crystal & symmetry & method & result \\
\hline
Ca2MgIr2In3 & Cm & r²SCAN & states at the Fermi level per eV per atom of its element (Ca 3d) 0.27; states at the Fermi level per eV per atom of its element (Ir 5d) 0.50; states at the Fermi level per eV per atom of its element (In 5s) 0.057; states at the Fermi level per eV per atom of its element (In 5p) 0.48 \\
Ti4CrPd3 & P4/mmm & r²SCAN & states at the Fermi level per eV per atom of its element (Ti 3d) 0.86; states at the Fermi level per eV per atom of its element (Cr 3d) 0.33; states at the Fermi level per eV per atom of its element (Pd 4d) 0.28 \\
Ge2 Ir1 Ni3 & Pmc2$_{1}$, #26 & r²SCAN & states at the Fermi level per eV per atom of its element (Ni 3d) 0.32; states at the Fermi level per eV per atom of its element (Ir 5d) 0.41; states at the Fermi level per eV per atom of its element (Ge 4s) 0.020; states at the Fermi level per eV per atom of its element (Ge 4p) 0.14 \\
Ba2 In2 Sn7 & C2/m, #12 & r²SCAN & states at the Fermi level per eV per atom of its element (Ba 5d) 0.33; states at the Fermi level per eV per atom of its element (In 5s) 0.080; states at the Fermi level per eV per atom of its element (In 5p) 0.25; states at the Fermi level per eV per atom of its element (Sn 5s) 0.052; states at the Fermi level per eV per atom of its element (Sn 5p) 0.33 \\
ordered Mg$_{2.75}$Zn$_{2.25}$Ag & Cmmm, #65 & r²SCAN & states at the Fermi level per eV per atom of its element (Ag 4d) 0.024; states at the Fermi level per eV per atom of its element (Zn 3d) 0.004 \\
PdCu4Al2 & I4/mmm & r²SCAN & states at the Fermi level per eV per atom of its element (Pd 4d) 0.19; states at the Fermi level per eV per atom of its element (Cu 3d) 0.10; states at the Fermi level per eV per atom of its element (Al 3p) 0.32 \\
Al4 Ce1 Ir1 Si2 & P4/mmm, #123 & r²SCAN & states at the Fermi level per eV per atom of its element (Ce 5d) 0.30; states at the Fermi level per eV per atom of its element (Ce 4f) 0.92; states at the Fermi level per eV per atom of its element (Ir 5d) 0.056; states at the Fermi level per eV per atom of its element (Al 3p) 0.14; states at the Fermi level per eV per atom of its element (Si 3p) 0.15 \\
Ce3 In1 Na3 S8 & R-3m, #166 & r2SCAN+rVV10 & states at the Fermi level per eV per atom of its element (Ce 5d) 0.012; states at the Fermi level per eV per atom of its element (Ce 4f) 4.91; states at the Fermi level per eV per atom of its element (In 5s) 0.001; states at the Fermi level per eV per atom of its element (In 5p) 0.001; states at the Fermi level per eV per atom of its element (S 3p) 0.006 \\
Au2GaAl6 & Immm & r²SCAN & states at the Fermi level per eV per atom of its element (Au 5d) 0.029; states at the Fermi level per eV per atom of its element (Ga 4s) 0.028; states at the Fermi level per eV per atom of its element (Ga 4p) 0.19; states at the Fermi level per eV per atom of its element (Al 3p) 0.16 \\
C4 Hf1 Zr4 & I4/m, #87 & r²SCAN & states at the Fermi level per eV per atom of its element (Hf 5d) 0.37; states at the Fermi level per eV per atom of its element (Zr 4d) 0.33; states at the Fermi level per eV per atom of its element (C 2p) 0.090 \\
Ge1 Ni12 Sb3 & P4/mmm, #123 & r²SCAN & states at the Fermi level per eV per atom of its element (Ni 3d) 0.82; states at the Fermi level per eV per atom of its element (Ge 4s) 0.021; states at the Fermi level per eV per atom of its element (Ge 4p) 0.26; states at the Fermi level per eV per atom of its element (Sb 5s) 0.019; states at the Fermi level per eV per atom of its element (Sb 5p) 0.56 \\
NdCuSb2 & P4/nmm & r²SCAN & states at the Fermi level per eV per atom of its element (Nd 5d) 0.27; states at the Fermi level per eV per atom of its element (Cu 3d) 0.11; states at the Fermi level per eV per atom of its element (Sb 5s) 0.029; states at the Fermi level per eV per atom of its element (Sb 5p) 0.38 \\
C3 Cr2 Ga3 Nb4 & C2/c, #15 & r²SCAN & states at the Fermi level per eV per atom of its element (Nb 4d) 0.43; states at the Fermi level per eV per atom of its element (Cr 3d) 0.67; states at the Fermi level per eV per atom of its element (Ga 4s) 0.020; states at the Fermi level per eV per atom of its element (Ga 4p) 0.094; states at the Fermi level per eV per atom of its element (C 2p) 0.063 \\
Ag2 Sn1 Zn1 & P4/mmm, #123 & r²SCAN & states at the Fermi level per eV per atom of its element (Ag 4d) 0.043; states at the Fermi level per eV per atom of its element (Zn 3d) 0.006; states at the Fermi level per eV per atom of its element (Sn 5s) 0.092; states at the Fermi level per eV per atom of its element (Sn 5p) 0.38 \\
C1 P1 Se2 Y4 & P2/m, #10 & r²SCAN & states at the Fermi level per eV per atom of its element (Y 4d) 0.38; states at the Fermi level per eV per atom of its element (C 2p) 0.071; states at the Fermi level per eV per atom of its element (P 3p) 0.054; states at the Fermi level per eV per atom of its element (Se 4p) 0.056 \\
Ni3 Pt12 Zn1 & P4/mmm, #123 & r²SCAN & states at the Fermi level per eV per atom of its element (Ni 3d) 1.90; states at the Fermi level per eV per atom of its element (Pt 5d) 1.00; states at the Fermi level per eV per atom of its element (Zn 3d) 0.010 \\
B1 Pd3 & Pnma, #62 & r²SCAN & states at the Fermi level per eV per atom of its element (Pd 4d) 0.28; states at the Fermi level per eV per atom of its element (B 2p) 0.27 \\
Al1 Cr4 S8 & F-43m, #216 & r²SCAN & states at the Fermi level per eV per atom of its element (Al 3p) 0.006; states at the Fermi level per eV per atom of its element (Cr 3d) 0.88; states at the Fermi level per eV per atom of its element (S 3p) 0.65 \\
Ta4IrC2 & Cmcm & r²SCAN & states at the Fermi level per eV per atom of its element (Ta 5d) 0.53; states at the Fermi level per eV per atom of its element (Ir 5d) 0.85; states at the Fermi level per eV per atom of its element (C 2p) 0.11 \\
Co5 Ta1 Ti6 & Immm, #71 & r²SCAN & states at the Fermi level per eV per atom of its element (Ti 3d) 0.55; states at the Fermi level per eV per atom of its element (Ta 5d) 0.91; states at the Fermi level per eV per atom of its element (Co 3d) 0.26 \\
S2 Sc4 Zn1 & Cmcm, #63 & r²SCAN & states at the Fermi level per eV per atom of its element (Sc 3d) 1.07; states at the Fermi level per eV per atom of its element (Zn 3d) 0.021; states at the Fermi level per eV per atom of its element (S 3p) 0.056 \\
Cd2 Th1 & P6/mmm, #191 & r²SCAN & states at the Fermi level per eV per atom of its element (Th 6d) 1.19; states at the Fermi level per eV per atom of its element (Th 5f) 0.39; states at the Fermi level per eV per atom of its element (Cd 4d) 0.017 \\
Mg5 Pd6 Rh1 & Immm, #71 & r²SCAN & states at the Fermi level per eV per atom of its element (Rh 4d) 1.44; states at the Fermi level per eV per atom of its element (Pd 4d) 0.19 \\
Ca2W2N5 & C2/m & r²SCAN & states at the Fermi level per eV per atom of its element (Ca 3d) 0.049; states at the Fermi level per eV per atom of its element (W 5d) 0.47; states at the Fermi level per eV per atom of its element (N 2p) 0.053 \\
BaAu10In2 & Fmmm & r²SCAN & states at the Fermi level per eV per atom of its element (Ba 5d) 0.24; states at the Fermi level per eV per atom of its element (Au 5d) 0.059; states at the Fermi level per eV per atom of its element (In 5s) 0.15; states at the Fermi level per eV per atom of its element (In 5p) 0.25 \\
Ag1 Mg1 Pd1 & Cm, #8 & r²SCAN & states at the Fermi level per eV per atom of its element (Pd 4d) 0.11; states at the Fermi level per eV per atom of its element (Ag 4d) 0.029 \\
Ni1 Pu1 S3 Tl1 & Cmcm, #63 & r²SCAN & states at the Fermi level per eV per atom of its element (Tl 6s) 0.003; states at the Fermi level per eV per atom of its element (Tl 6p) 0.024; states at the Fermi level per eV per atom of its element (Ni 3d) 0.55; states at the Fermi level per eV per atom of its element (Pu 6d) 0.057; states at the Fermi level per eV per atom of its element (Pu 5f) 0.71; states at the Fermi level per eV per atom of its element (S 3p) 0.081 \\
Pd3 Y4 Zn1 & Pmm2, #25 & r²SCAN & states at the Fermi level per eV per atom of its element (Y 4d) 0.80; states at the Fermi level per eV per atom of its element (Pd 4d) 0.087; states at the Fermi level per eV per atom of its element (Zn 3d) 0.010 \\
Li1 O13 V6 & C2/m, #12 & r2SCAN+U & states at the Fermi level per eV per atom of its element (V 3d) 0.23; states at the Fermi level per eV per atom of its element (O 2p) 0.034 \\
ScHf3C2Se2 & P3m1 & r²SCAN & states at the Fermi level per eV per atom of its element (Sc 3d) 0.62; states at the Fermi level per eV per atom of its element (Hf 5d) 0.53; states at the Fermi level per eV per atom of its element (C 2p) 0.065; states at the Fermi level per eV per atom of its element (Se 4p) 0.052 \\
SrCaSn2As2 & P4mm & r2SCAN+rVV10 & states at the Fermi level per eV per atom of its element (Sr 4d) 0.11; states at the Fermi level per eV per atom of its element (Ca 3d) 0.088; states at the Fermi level per eV per atom of its element (Sn 5s) 0.044; states at the Fermi level per eV per atom of its element (Sn 5p) 0.33; states at the Fermi level per eV per atom of its element (As 4s) 0.002; states at the Fermi level per eV per atom of its element (As 4p) 0.29 \\
Ni2 Ru1 Sc5 & I4/mcm, #140 & r²SCAN & states at the Fermi level per eV per atom of its element (Sc 3d) 0.82; states at the Fermi level per eV per atom of its element (Ni 3d) 0.41; states at the Fermi level per eV per atom of its element (Ru 4d) 0.18 \\